Computed values

Q: What does RPBE//r2SCAN+rVV10 give for the etch step (*O)3SiF + HF(g) + H2O(g) → (*O)2SiF2 + *OH + H2O(g) (HF breaking the Si-O back bond, with H2O as the proton's relay) on a-SiO2 with a free-OH surface coverage of 1.4 groups/nm² (at the Si that starts bonded to F at 1.58, O at 1.62, O at 1.64 and O at 1.66 Å, whose 1.66 Å bond breaks, 1.45 nm² cell) (remark: not checked against measurements; a lower adsorbed state, with the proton already passed, may exist; one patch of a glass that a learned potential made; one site of one small amorphous model; the surface is metastable, as it has a lower form)?
A: The total adsorption energy of the two co-adsorbed reactants (negative for exothermic adsorption) is -0.17 eV.

Q: What does rev-vdW-DF2//r2SCAN+rVV10 give for the etch step (*N)2(*NH)Si(OH) + HF(g) + H2O(g) → (*N)2(*NH)SiF + H2O(g) + H2O(g) (HF replacing OH, with H2O as the proton's relay) on NH2/NH-terminated β-Si3N4(0001) (6.0 NH2/nm², 6.0 NH/nm²) (1.50 nm² cell) (remark: not checked against measurements)?
A: The total adsorption energy of the two co-adsorbed reactants (negative for exothermic adsorption) is -1.27 eV, the ΣE(isolated products) − ΣE(isolated reactants) is -0.23 eV, the reaction energy ΔEr (free reactants to adsorbed products, desorption excluded) is -1.15 eV and the E_des (both gaseous products together) is 0.93 eV.

Task: estimate the HSE06-D3(BJ)//r2SCAN+rVV10 result for the etch step (*Si)2(*SiH)Si(OH) + HF(g) + HF(g) → (*Si)2(*SiH)SiF + HF(g) + H2O(g) (HF replacing OH, with a second HF as the proton's relay) on Si(100)-(2×1), with one OH and one H on each dimer, and every OH on the same side of the row (1.18 nm² cell) (remark: not checked against measurements).
Answer: total adsorption energy of both molecules before reaction, negative if bound -1.10 eV, energy change of reaction, separated reactants to products after desorption -0.30 eV, energy of the adsorbed products relative to the separated reactants, before desorption -1.10 eV and combined desorption energy of the two gas-phase products 0.80 eV